[PBEsol] Mo7Rh6 [R-3m]: formation energy = 0.00 eV/atom
[HSE06+D3(BJ)] TaOBr2I [C2/m]: calculated band gap = 2.32 eV
[r2SCAN+D3(BJ)] C2H6Zn [P21/c] (remark: doubtful): hole mass (harmonic mean over directions) = 1.746 m_e
[PBEsol] NbMoPt6 [P4/mmm], -1.5% biaxial strain in the (001) plane: lattice constant a = 3.880 Å, lattice constant c = 8.006 Å, density = 18.72 g/cm³, mean distance to the nearest neighbour = 2.744 Å, shortest distance from Nb to its first shell of neighbours = 2.744 Å, longest distance from Nb to its first shell of neighbours = 2.787 Å
[PBEsol] TaFe2Al [P4/mmm], on the lattice of VFe2Al (remark: without LO-TO splitting): highest zone-center phonon frequency = 447 cm-1
[evGW0@PBEsol] C10H4Cl2N2S [P-1], at 6 GPa: calculated band gap = 2.45 eV
[r²SCAN] BaSrGeAs2 [P2_1], -0.75% biaxial strain in the (001) plane: longest distance from Ba to its first shell of neighbours = 3.770 Å, strain normal to the (001) plane = 0.354 %
[r²SCAN] Cu2NiSn [P4/mmm], -1.5% uniaxial strain along [110]: density of states within about 0.2 eV of the Fermi level = 0.407 states/eV per atom, mean Fermi velocity = 7.601 10⁵ m/s, energy relative to the unstrained cell = 1.586 meV/atom, uniaxial stress, positive in tension = -2.847 GPa
[LDA] RhPtCuAl6 [P4mm] (remark: doubtful: it includes the strain energy of another functional's geometry): formation energy = -0.45 eV/atom
[r²SCAN] Y4IrTe3 [Cmmm], P2/m order: volume = 28.7 Å³/atom
[r²SCAN] ordered Nb3Al0.5Ga0.5C [Amm2]: longest distance from Nb to its first shell of neighbours = 2.206 Å
[HSE06] Mo2FePt9 [P4/mmm], on the lattice of Cr2FePt9: density of states within about 0.4 eV of the Fermi level = 0.513 states/eV per atom, spin polarisation near the Fermi level = 21.12 %, largest spin moment on one atom = 3.881 μB
[PBEsol] ordered Sc3Te0.5Se0.5 [Amm2], +3% biaxial strain in the (001) plane, other dimensions held (remark: doubtful: the average over energy may be far from the value at the Fermi level itself, and can even change the other way): density of states within about 0.2 eV of the Fermi level = 1.231 states/eV per atom
[r²SCAN] Sb2S3 (antimony sulfide) [Fddd]: density = 4.120 g/cm³, mean distance to the nearest neighbour = 2.606 Å, lattice constant a = 8.452 Å, lattice constant b = 11.00 Å, lattice constant c = 23.56 Å, mean distance from the Sb site to its 6 nearest neighbours = 2.784 Å; vs observed: Sb2S3 (stibnite, Pnma): density 4.6276 g/cm³ (298 K, X-ray diffraction)
[LDA] HgAsSb [P3m1], +2% biaxial strain in the (0001) plane: volume = 24.4 Å³/atom
[HSE06] Pb3O4 (lead(II,IV) oxide) [Pbam], at 3 GPa: longest distance from Pb to its first shell of neighbours = 2.929 Å, change in volume = -7.307 %
[SOGGA] TiRh6Au2 [Immm]: volume = 14.2 Å³/atom
[PET-OMat-S (machine-learned potential)] ordered PbS0.5Te0.5 [C2/m]: volume = 31.0 Å³/atom
[MACE-MPA-0 (machine-learned potential)] YFeO3 (yttrium orthoferrite) [P4mm] (remark: not the ground state): energy relative to the R-3c structure = 127.8 meV/atom
[GFN1-xTB (tight binding)] Al7P4As3 [R3m]: bulk modulus = 69 GPa
[SCAN] AgGa2S3I [Cm]: calculated smallest direct gap = 1.503 eV
[SevenNet-l3i5+D3(BJ) (machine-learned potential)] C12H10Cl2HgN2O4 [P-1]: formation energy = -0.39 eV/atom
[LDA] La2N3 [P-3m1]: formation energy = -0.60 eV/atom
[TM] MoAu3 [R-3m] (remark: doubtful): density of states within about 0.2 eV of the Fermi level = 0.669 states/eV per atom